{"compound": "NiGaO3", "space_group": "R-3", "method": "PBEsol", "formation energy per atom [eV/atom]": -1.30}
{"compound": "tetragonal LaNiSc₂", "space_group": "No. 123", "method": "HSE06", "remark": "doubtful: it includes the strain energy of another functional's geometry", "formation energy per atom [eV/atom]": -0.19}
{"compound": "orthorhombic Au₆Cu₅In₄Pd", "space_group": "No. 69", "method": "r2SCAN", "formation energy per atom [eV/atom]": -0.13}
{"compound": "orthorhombic GeIr₂LaSi", "space_group": "No. 24", "method": "SOGGA", "remark": "doubtful: it includes the strain energy of another functional's geometry", "formation energy per atom [eV/atom]": -0.94}
{"compound": "tetragonal CuGeZr", "space_group": "No. 139", "method": "PBEsol", "formation energy per atom [eV/atom]": -0.67}
{"compound": "monoclinic HfS₁₆Sn₆Zr", "space_group": "No. 8", "method": "MS-B86bl", "remark": "doubtful: it includes the strain energy of another functional's geometry", "formation energy per atom [eV/atom]": -0.62}
{"compound": "cubic NNi₂W₃", "space_group": "No. 213", "method": "SCAN+rVV10", "remark": "doubtful: it includes the strain energy of another functional's geometry", "formation energy per atom [eV/atom]": -0.17}
{"compound": "tetragonal La₂O₅Se₂Ta₂", "space_group": "No. 139", "method": "PBEsol", "formation energy per atom [eV/atom]": -2.64}